At the rev-vdW-DF2 level, the decomposition step of surface-bound cyclic C(CHCH)CHCHCHCH to cyclic C(CCH)CHCHCHCH plus adsorbed H on Mo(110) shows a C-H distance in the transition state (breaking bond) of 1.48 Å, a magnitude of the transition state's imaginary frequency (rigid slab) of 923 cm-1, a net Bader charge on the adsorbate in the transition state of -1.96 e and a zero-point correction to the forward barrier of -0.13 eV. At the rev-vdW-DF2 level, CH3C(C)O(ads) → CH2C(C)O(ads) + H(ads) on the Ru(10-15) surface shows a C-H distance in the transition state (breaking bond) of 1.46 Å, a magnitude of the transition state's imaginary frequency (rigid slab) of 835 cm-1, a net Bader charge on the adsorbate in the transition state of -0.98 e and a zero-point correction to the forward barrier of -0.14 eV.